compound & symmetry & case & theory & remark & mean electron effective mass [electron masses] \\
\hline
Lu2Ni2O7 & Fd-3m & - & DFT (r2SCAN) & - & 0.84 \\
Al4GaNP4 & Imm2 & -1% uniaxial strain along [001] & DFT (PBEsol) & - & 0.19 \\
C10H6Cl2N2S2 & P-1 & - & r2SCAN+D3(BJ)-ATM & - & 0.95 \\
ZnCdSe4 & P21/c & - & DFT (r2SCAN) & - & 0.35 \\
half-Heusler TiPtGe & F-43m & (110)-plane biaxial strain: +2.4%, cell clamped out of plane & TASK & doubtful & 0.58 \\
BaCaZnSe3 & P1 & P1 order with 67% unlike pairs & DFT (PBEsol) & doubtful & 0.23 \\
Se2O & C2 & - & r2SCAN+D3(BJ) & - & 0.50 \\
MgAg2SiTe4 & I-42m & under uniaxial strain of -1.5% in the [110] direction & DFT (PBEsol) & - & 0.09 \\